First-principles data

monoclinic HfOZr₄ in C2/c, (010) face by r2SCAN => γ_surf 1.9 J/m^2
cubic Al₇Cu in Fm3̄m, (111) face by r2SCAN => γ_surf 0.9 J/m^2